* amorphous SiO2 with 4.1 OH per nm², C atom (in a molecule with no bond to the surface; bonded to 3 H and C) of intact adsorbed BuOH, coverage 0.69 per nm²: r²SCAN on r²SCAN+rVV10 geometries (remark: one small patch, and a learned potential made the glass; the surface is metastable, as it has a lower form) Bader charge of C (ground state) -0.04 e, Bader charge of C (with the core hole, counting its charge) -1.08 e, adsorbate's gain of Bader electrons with the core hole (which overstates the charge transfer) 0.06
* bare Ir(111), C atom (bonded to 3 H and C) of intact adsorbed EtSH, coverage 0.98 per nm²: r²SCAN on r²SCAN+rVV10 geometries Bader charge of C (ground state) 0.01 e, Bader charge of C (with the core hole, counting its charge) -1.12 e, adsorbate's gain of Bader electrons with the core hole (which overstates the charge transfer) 0.39
* Ru(0001), with a quarter layer of O in hcp hollows (2×2), C atom (bonded to H and 2 C, and to Ru of the surface) of intact adsorbed MgCp2, coverage 0.99 per nm²: r²SCAN on r²SCAN+rVV10 geometries (remark: partly dissociated, with a bond stretched by over 18%) Bader charge of C (ground state) -0.25 e, Bader charge of C (with the core hole, counting its charge) -1.21 e, adsorbate's gain of Bader electrons with the core hole (which overstates the charge transfer) 0.60
* hydroxylated α-Al2O3(0001) termination with 15.3 μ-OH/nm², C atom (in a molecule with no bond to the surface; bonded to 3 H and C) of intact adsorbed EtOH, areal coverage of 0.73 per square nanometer: r²SCAN on r²SCAN+rVV10 geometries Bader charge of C (ground state) -0.04 e, Bader charge of C (with the core hole, counting its charge) -1.11 e, adsorbate's gain of Bader electrons with the core hole (which overstates the charge transfer) 0.07
* Mo(110), with half a layer of O in threefold hollows (2×1), C atom (in C3H3N2; bonded to 2 N, and to 2 Mo of the surface) of reacted imidazole (split into C3H3N2 (on Mo) and H (on Mo)), coverage 0.89 per nm²: r²SCAN on r²SCAN+rVV10 geometries (remark: other products may be lower) Bader charge of C (ground state) 0.76 e, Bader charge of C (with the core hole, counting its charge) -0.22 e, adsorbate's gain of Bader electrons with the core hole (which overstates the charge transfer) 0.78
* hydroxylated m-HfO2(-111) with terminal and bridging OH coverages of 2.3 and 2.3 nm⁻², C atom (in C2H3O2; bonded to 3 H and C) of reacted acetic acid (split into C2H3O2 (on Hf) and H (on O)), areal coverage of 0.76 per square nanometer: r²SCAN on r²SCAN+rVV10 geometries (remark: other products may be lower) Bader charge of C (ground state) 0.03 e, Bader charge of C (with the core hole, counting its charge) -1.11 e, adsorbate's gain of Bader electrons with the core hole (which overstates the charge transfer) 0.14
* p(2×2) asymmetric-dimer reconstruction of clean Si(100), C atom (bonded to 2 C and N) of intact adsorbed aniline, areal coverage of 0.85 per square nanometer: r²SCAN on r²SCAN+rVV10 geometries Bader charge of C (ground state) 0.33 e